DFT results

compound; symmetry; theory; result
RuNiSr4O8; Cmmm; r2SCAN+U; V/N 13.4 A^3/atom
C28H34CdN6O10; P-1; DFT-HSE06; calculated energy band gap 4.46 eV
AgPdF4; I4/mcm; DFT-r2SCAN; electronic DOS at the Fermi energy 0.54 per eV per atom
Al5Ni2Ce; Immm; DFT-r2SCAN; "average net Bader charge per Ce atom 1.43 e; average net Bader charge per Ni atom -3.65 e; average net Bader charge per Al atom 1.17 e"